DFT results

methylated amorphous SiO2 (a model of SiOCH), with 2.8 Si-CH3 and 1.4 OH per nm², reaction O-H* + Ru(dmpd)2 → O-Ru(dmpd)* + Hdmpd (Ru(dmpd)2 = bis(2,4-dimethylpentadienyl)ruthenium), 1.45 nm² cell, gas at 10 Pa by transition-state theory on HSE06-D3(BJ)//r²SCAN+rVV10 (remark: r2SCAN+rVV10 missed its lab check on sticking probabilities; one patch of a glass that a learned potential made; the saddle may be that of another motion; the slab may have a lower form) -> Arrhenius Ea of the reaction from the adsorbed state at 250 °C 1.32 eV, common logarithm of the forward reaction rate coefficient (per second, from the adsorbed state) at 250 °C 0.8, log10 of the reverse rate constant in s⁻¹ at 250 °C 5.4, log10 of the reactive sticking coefficient at 250 °C -8.8